Calculated properties

According to DFT (r2SCAN), ZnLaSn (I4/mmm) has a bulk modulus of 58 GPa.

According to hybrid DFT (HSE06), a (110)-oriented film of CaLa4Au5 (~10 Å slab cut parallel to {110} of the cubic parent structure, with Y occupying the outermost Ca sites) (remark: doubtful: this k-mesh is coarse for a metal) has a work function of 2.9 eV.

At the hybrid DFT (HSE06) level, a neutral zinc vacancy defect in BaZnGa (P63/mmc) (pure-element reservoirs, 24-atom supercell) (remark: doubtful: it includes the strain energy of another functional's geometry) shows a defect formation energy of 0.9 eV.

According to DFT (PBEsol), AlIn2As3 (Cmc21) has a bulk modulus of 61 GPa.